{"compound": "NiAu2Zn", "space_group": "P4mm", "method": "PBEsol", "V/N [Å³ per atom]": 14.3}
{"compound": "CdZn5S4Te2", "space_group": "P3m1", "method": "PET-MAD-S 1.6 (machine-learned potential)", "K0 [GPa]": 60}